[DFT-HSE06] LaScPt2Zn [I-4m2], +1.5% biaxial strain in the (001) plane: computed band gap Eg = 0.0 eV
[DFT-HSE06] tetragonal Pb1 V2 [I4/mmm]: computed band gap Eg = 0.0 eV
[MS2] hexagonal ordered LiBaP0.5As0.5 [P-6m2]: computed band gap Eg = 1.2 eV
[LAK] monoclinic B1 Ga1 P4 Y2 [Pm]: computed band gap Eg = 0.0 eV